Calculated properties

DFT-r2SCAN predicts that Rb2ZrBr6 (space group Fm-3m, No. 225) has a high-frequency relative permittivity of 3.41.